First-principles data

crystal	space group	method	result	experiment
CsLiF2	I-42d	r2SCAN+rVV10	density 4.37 g/cm³; energy above competing phases 53 meV/atom; cohesive energy 4.05 eV/atom	-
InVO3	Pmmn	DFT-r2SCAN	density 3.95 g/cm³; energy above competing phases 159 meV/atom; cohesive energy 5.21 eV/atom	-
MnFe2Cl7	P1	r2SCAN+rVV10	density 3.26 g/cm³; energy above competing phases -4 meV/atom; cohesive energy 3.56 eV/atom; states at Fermi level 0.46 per eV per atom	-
wurtzite MgTe	-	DFT-r2SCAN	density 3.73 g/cm³; energy above competing phases -526 meV/atom; cohesive energy 3.05 eV/atom	density 3.86 g/cm³ (wurtzite, calculated (X-ray) density); MgTe (phase not stated): cohesive energy 132 kcal/mol (four-coordinate structure)
gamma-MoC	P-6m2	DFT-r2SCAN	density 8.63 g/cm³; energy above competing phases -47 meV/atom; states at Fermi level 0.19 per eV per atom	density 8.65 g/cm³ (γ, hexagonal)
Sc3NiCuSi	Cmcm	DFT-r2SCAN	density 4.53 g/cm³; energy above competing phases 53 meV/atom; cohesive energy 4.75 eV/atom; states at Fermi level 0.64 per eV per atom	-
Cs3Na2Cl5	P4/mmm	r2SCAN+rVV10	density 2.99 g/cm³; energy above competing phases 121 meV/atom; cohesive energy 3.26 eV/atom	-
Mn3Cu6Ge4	P6/mmm	DFT-r2SCAN	density 7.45 g/cm³; cohesive energy 3.60 eV/atom; states at Fermi level 0.31 per eV per atom	-
YInTe2	R-3m	r2SCAN+rVV10	density 5.73 g/cm³; energy above competing phases 18 meV/atom; cohesive energy 4.14 eV/atom	-
AlB2-type NbB2	P6/mmm	DFT-r2SCAN	density 6.87 g/cm³; energy above competing phases -69 meV/atom; cohesive energy 7.03 eV/atom; states at Fermi level 0.33 per eV per atom	density 6.8 g/cm³ (hexagonal, 298 K), cohesive energy 480.3 kcal/mol (derived from formation enthalpy at 298 K)
MnTcO3	R3c	r2SCAN+U	density 6.03 g/cm³; energy above competing phases 15 meV/atom	-
LiMgVO4	Cmcm	DFT-PBE	density 3.13 g/cm³; energy above competing phases -5 meV/atom; cohesive energy 5.53 eV/atom	-
Ta5Te4S4	F-43m	DFT-PBE	density 7.56 g/cm³; energy above competing phases 235 meV/atom; cohesive energy 5.29 eV/atom; states at Fermi level 1.10 per eV per atom	-
Rb3Mo2I9	R3m	r2SCAN+rVV10	density 4.80 g/cm³; energy above competing phases 12 meV/atom; cohesive energy 2.91 eV/atom	-
Hg2TeBr3	C2/m	r2SCAN+rVV10	density 6.62 g/cm³; cohesive energy 1.78 eV/atom	-
BaBe2P2	Pnma	DFT-PBE	density 4.04 g/cm³; energy above competing phases 84 meV/atom; cohesive energy 3.92 eV/atom	-
AlOF	P31m	r2SCAN+D4	density 3.74 g/cm³; energy above competing phases 157 meV/atom	-
2H-PbI2	P-3m1	DFT-r2SCAN	density 5.64 g/cm³; energy above competing phases -768 meV/atom; cohesive energy 2.54 eV/atom	density 6160 kg/m³ (hexagonal, 298 K), cohesive energy 140.5 kcal/mol (298 K)
CsTcCl5	C2/m	r2SCAN+rVV10	density 3.57 g/cm³; energy above competing phases 94 meV/atom; cohesive energy 3.43 eV/atom	-
IrIn2	Fm-3m	DFT-r2SCAN	density 10.93 g/cm³; cohesive energy 4.26 eV/atom; states at Fermi level 0.49 per eV per atom	-
Fe2SbTe3	Pm	DFT-r2SCAN	density 7.99 g/cm³; energy above competing phases 96 meV/atom; cohesive energy 3.14 eV/atom; states at Fermi level 0.10 per eV per atom	-
YbHCl	P4/nmm	DFT-r2SCAN	density 7.18 g/cm³; energy above competing phases -28 meV/atom; cohesive energy 3.58 eV/atom	density 6.875 g/cm³ (PbFCl type (matlockite), single crystal, X-ray density, single-crystal X-ray diffraction)
VTcBr2Cl4	C2/m	r2SCAN+U+rVV10	density 3.68 g/cm³; energy above competing phases -20 meV/atom	-
Ce2Co3Si5	Ibam	DFT-r2SCAN	density 6.55 g/cm³; energy above competing phases -18 meV/atom; cohesive energy 5.24 eV/atom; states at Fermi level 0.36 per eV per atom	-
Mn2CuGe	P4/nmm	r2SCAN+rVV10	density 7.86 g/cm³; energy above competing phases 59 meV/atom; cohesive energy 3.88 eV/atom; states at Fermi level 0.37 per eV per atom	-
tavorite LiFe(PO4)F	-	DFT-r2SCAN	density 3.38 g/cm³; energy above competing phases -15 meV/atom; cohesive energy 5.12 eV/atom	-
KPt2AlO6	C2/m	r2SCAN+rVV10	density 6.27 g/cm³; energy above competing phases 12 meV/atom; cohesive energy 4.96 eV/atom	-
Ag2SiP2	I-42d	DFT-r2SCAN	density 5.53 g/cm³; energy above competing phases -22 meV/atom; cohesive energy 3.55 eV/atom	-
Hg3Au2S4	Pban	DFT-r2SCAN	density 8.21 g/cm³; cohesive energy 2.39 eV/atom	-
Sr2PdWO6	P21/c	DFT-r2SCAN	density 7.07 g/cm³; energy above competing phases 104 meV/atom; cohesive energy 5.67 eV/atom	-
LiCr2Be3	P63/mmc	DFT-r2SCAN	density 3.64 g/cm³; energy above competing phases 251 meV/atom; cohesive energy 3.27 eV/atom; states at Fermi level 0.61 per eV per atom	-
Tl5Te2I	I4/mcm	r2SCAN+rVV10	density 8.49 g/cm³; energy above competing phases -18 meV/atom; cohesive energy 2.73 eV/atom	-